Simulation summary

2H-tungsten(IV) selenide, Ru in an interstitial position (Ruᵢ)
functional: DD-RSH-CAM
remark: a lower state may be missing; less sure for a partly filled d or f shell; a charge may not be stable; this method missed its lab check
double donor level (+1/+2) above Ev: 0.18 eV
double donor level (+1/+2) below Ec: 1.33 eV
acceptor level (−1/0) above Ev: 1.15 eV
acceptor level (−1/0) below Ec: 0.36 eV
double acceptor level (−2/−1) above Ev: 1.35 eV
double acceptor level (−2/−1) below Ec: 0.16 eV

baddeleyite-type hafnium(IV) oxide, Hf-site Au (AuHf), overall spin moment 0 μB when the defect charge is -1, 1 μB when it is -2
functional: HISS
remark: this method missed its lab check
double acceptor level (−2/−1) above Ev: 3.94 eV
double acceptor level (−2/−1) below Ec: 2.64 eV

α-quartz SiO2 (P3221), Ga on Si's site, in its lowest form at each charge
functional: HSEsol
remark: not checked against measurements
acceptor level (−1/0) above Ev: 1.32 eV
dε(0/-1)/dP, referenced to the VBM: 5 meV/GPa
∂(E_CBM − ε(0/-1))/∂P: 99 meV/GPa

C (Fd-3m), H on C's site
functional: r2SCAN with HSE06 band edges
remark: the host's gap may be too narrow; this method missed its lab check
donor level (0/+1) above Ev: 0.69 eV
donor level (0/+1) below Ec: 4.61 eV
acceptor level (−1/0) above Ev: 2.52 eV
acceptor level (−1/0) below Ec: 2.77 eV

monoclinic zirconium(IV) oxide, complex formed by O-site C and O-site C (CO–CO), most stable geometry for each charge state
functional: hybrid DFT (HSE06)
remark: not checked against measurements
double donor level (+1/+2) above Ev: 3.54 eV
dε(+2/+1)/dP, referenced to the VBM: -9 meV/GPa
∂(E_CBM − ε(+2/+1))/∂P: 6 meV/GPa

periclase (magnesium monoxide), Mg vacancy (VMg), most stable geometry for each charge state
functional: DD-r2SCAN
remark: not checked against measurements
acceptor level (−1/0) above Ev: 1.89 eV
dε(0/-1)/dP, referenced to the VBM: 2 meV/GPa
∂(E_CBM − ε(0/-1))/∂P: 62 meV/GPa

tetragonal barium metatitanate (P4mm, #99), Ba-site Ru (RuBa)
functional: DD-RSH-CAM
remark: the perfect host is probably unstable at 0 K; less sure for a partly filled d or f shell; a charge may not be stable; an unsure finite-size correction; the carriers may be the host's own
transition level (+5/+6) above Ev: 0.29 eV
transition level (+5/+6) below Ec: 4.07 eV

wurtzite gallium mononitride (P6₃mc, #186), complex formed by Ga-site Sc and a N vacancy (ScGa–VN), overall spin moment 1 μB when the defect charge is 0, 2 μB when it is -1
functional: HISS
remark: the spin is unsure; this method missed its lab check
acceptor level (−1/0) above Ev: 3.53 eV
acceptor level (−1/0) below Ec: 0.53 eV

an extra Mo atom in hydrogenated amorphous silicon carbide (SiC:H) with 42% H, mean over cells' lowest sites
functional: r2SCAN+rVV10 on r2SCAN geometries
remark: not checked against measurements; the glass is a bond-switching model; inside a band
double donor level (+1/+2) above Ev: -0.02 eV

amorphous Si₃N₄ with one added Ba atom, cell average, taking the minimum-energy configuration from each cell
functional: HSE06 on r2SCAN geometries
remark: not checked against measurements; a learned potential made the glass; the guest binds to a flaw of the glass in some cells; a charge between them is left out, as it didn't stay on the guest
transition level (0/+2) above Ev: 1.73 eV

B substituting for In in free-standing monolayer InSe
functional: hybrid DFT (HSE06)
remark: the defect holds the carrier little better than the perfect sheet does; a charge is only barely stable; such values missed their lab check
double donor level (+1/+2) above Ev: -0.07 eV
double donor level (+1/+2) below Ec: 2.33 eV
CTL (+2/+1) w.r.t. vacuum: -6.50 eV

amorphous HfSiO₄ with one added Cu atom, cell average, taking the minimum-energy configuration from each cell
functional: DD-PBE0 on r2SCAN geometries
remark: not checked against measurements; a learned potential made the glass; a charge between them is left out, as it didn't stay on the guest
transition level (−1/+1) above Ev: 5.53 eV

a vacancy of Se in free-standing monolayer SnSe (puckered)
functional: r2SCAN+rVV10
remark: such values missed their lab check
donor level (0/+1) above Ev: 0.33 eV
donor level (0/+1) below Ec: 1.06 eV
CTL (+1/0) w.r.t. vacuum: -4.32 eV

wurtzite aluminium nitride, Al-site Ca (CaAl), overall spin moment 1 μB when the defect charge is 0, 0 μB when it is -1
functional: HISS
remark: this method missed its lab check
acceptor level (−1/0) above Ev: 1.46 eV
acceptor level (−1/0) below Ec: 5.16 eV

wurtzite beryllium monoxide, Be-site Hf (HfBe)
functional: r2SCAN with HSE06 band edges
remark: spin-orbit coupling matters here, and is left out; less sure for a partly filled d or f shell; the host's gap may be too narrow
donor level (0/+1) above Ev: 6.93 eV
donor level (0/+1) below Ec: 2.64 eV
acceptor level (−1/0) above Ev: 7.95 eV
acceptor level (−1/0) below Ec: 1.61 eV

α-aluminium trifluoride (R3̄c, #167), Al-site Ga (GaAl)
functional: DD-RSH-CAM
remark: the host's gap may be too wide
transition level (−2/0) above Ev: 13.35 eV
transition level (−2/0) below Ec: 2.17 eV

freestanding hexagonal BN monolayer with one B atom replaced by C and one H atom adsorbed next to it
functional: hybrid DFT (HSE06)
remark: the carrier is lower when delocalised; such values missed their lab check
acceptor level (−1/0) above Ev: 6.44 eV
CTL (0/-1) w.r.t. vacuum: -0.12 eV

manganese atom replacing molybdenum in a free-standing 2H-MoSe₂ monolayer
functional: dielectric-dependent range-separated hybrid r2SCAN
remark: such values missed their lab check
donor level (0/+1) above Ev: 0.82 eV
donor level (0/+1) below Ec: 1.62 eV
CTL (+1/0) w.r.t. vacuum: -5.17 eV
acceptor level (−1/0) above Ev: 1.61 eV
acceptor level (−1/0) below Ec: 0.82 eV
CTL (0/-1) w.r.t. vacuum: -4.37 eV

zinc-blende GeSi (F4̄3m, #216), Ge-site Ir (IrGe)
functional: r2SCAN with HSE06 band edges
remark: spin-orbit coupling matters here, and is left out; less sure for a partly filled d or f shell
donor level (0/+1) above Ev: 0.35 eV
donor level (0/+1) below Ec: 0.74 eV

interstitial Ru atom in amorphous hydrogenated silicon carbonitride, a-SiCN:H, containing 21 at.% H, cell average, taking the minimum-energy configuration from each cell
functional: PBEsol on r2SCAN geometries
remark: not checked against measurements; the glass is a bond-switching model; charge or spin leaves the guest in some cells; the guest binds to a flaw of the glass in some cells; this method may prefer other sites; inside a band
triple donor level (+2/+3) above Ev: -0.46 eV

N_S point defect in suspended monolayer 1T-ZrS₂
functional: hybrid DFT (HSE06)
remark: the defect holds the carrier little better than the perfect sheet does; such values missed their lab check
double donor level (+1/+2) above Ev: -0.04 eV
double donor level (+1/+2) below Ec: 2.09 eV
CTL (+2/+1) w.r.t. vacuum: -7.15 eV

sinoite (disilicon dinitride oxide), Si-site Ga (GaSi)
functional: r2SCAN with HSE06 band edges + a polaron self-interaction correction
remark: the host's gap may be too narrow; this method missed its lab check
acceptor level (−1/0) above Ev: 1.42 eV
acceptor level (−1/0) below Ec: 5.19 eV

3R-moly disulfide (R3m, #160), S-site Ge (GeS), site 3a, first coordination shell 3 × Mo, average site–Mo distance 2.40 Å
functional: G0W0@r2SCAN + r2SCAN+rVV10 relaxation energies
remark: not converged with the cell's size; not checked against measurements
acceptor level (−1/0) above Ev: 0.24 eV
double acceptor level (−2/−1) above Ev: 0.98 eV

hafnium zirconate (HfZrO₄) (P2₁, #4), Hf-site C (CHf), ordered alloy
functional: r2SCAN with HSE06 band edges
remark: an unsure finite-size correction; a charge may not be stable; the host's gap may be too narrow
transition level (−4/−3) above Ev: 4.81 eV
transition level (−4/−3) below Ec: 0.90 eV

tetragonal perovskite lead(II) titanate, Na in an interstitial position (Naᵢ)
functional: r2SCAN with HSE06 band edges + a hydrogenic model with r2SCAN's band mass
remark: a lower state may be missing; the host's gap is unsure
donor level (0/+1) above Ev: 3.04 eV
donor level (0/+1) below Ec: 0.01 eV

cubic zinc telluride, Zn-site W (WZn)
functional: r2SCAN+rVV10 with HSE06 band edges
remark: spin-orbit coupling matters here, and is left out; less sure for a partly filled d or f shell; a charge may not be stable
double acceptor level (−2/−1) above Ev: 2.30 eV
double acceptor level (−2/−1) below Ec: 0.03 eV

β-Ga2O3 (C2/m), N on O's site, in its lowest form at each charge
functional: hybrid DFT (HSE06)
remark: its two charges lie on unlike sites or axes; not checked against measurements
acceptor level (−1/0) above Ev: 2.47 eV
dε(0/-1)/dP, referenced to the VBM: 10 meV/GPa
∂(E_CBM − ε(0/-1))/∂P: 36 meV/GPa
experiment: Ga2O3 (β, C2/m): defect level above the valence band 0.165 eV (film, for N, acceptor)

fluorite ceric oxide, Mo in an interstitial position (Moᵢ)
functional: hybrid DFT (HSE06)
remark: a lower state may be missing; less sure for a partly filled d or f shell; r2SCAN misplaces the host's 4f levels; an unsure finite-size correction; the host's gap may be too narrow; this method missed its lab check
transition level (+4/+6) above Ev: 1.41 eV
transition level (+4/+6) below Ec: 2.22 eV

zinc-blende carborundum, Cl in an interstitial position (Clᵢ)
functional: DD-RSH-CAM
remark: a lower state may be missing; this method missed its lab check
donor level (0/+1) above Ev: 2.25 eV
donor level (0/+1) below Ec: 0.19 eV

beta-trisilicon tetranitride (P6₃/m, #176), Si-site Bi (BiSi)
functional: r2SCAN with HSE06 band edges
remark: spin-orbit coupling matters here, and is left out; a charge may not be stable; the host's gap may be too narrow; this method missed its lab check
donor level (0/+1) above Ev: 1.87 eV
donor level (0/+1) below Ec: 3.90 eV
acceptor level (−1/0) above Ev: 1.92 eV
acceptor level (−1/0) below Ec: 3.85 eV

Te_S point defect in suspended monolayer 1T-PtS₂
functional: dielectric-dependent range-separated hybrid r2SCAN
remark: such values missed their lab check
donor level (0/+1) above Ev: 0.16 eV
donor level (0/+1) below Ec: 3.00 eV
CTL (+1/0) w.r.t. vacuum: -7.10 eV

N_O in amorphous In-Ga oxide (In:Ga = 2:1), at an O position whose bonds measured 1.92 and 1.93 Å to Ga and 2.12 and 2.17 Å to In before the defect was created
functional: DFT (r2SCAN)
remark: a learned potential made the glass; not checked against measurements, and a related check on crystals missed; one site in one model
transition level (−1/+1) above Ev: 0.63 eV